Calculated properties

According to LDA (VWN), PdNi5 (P-62m) has a net magnetization of 0.58 Bohr magnetons per atom.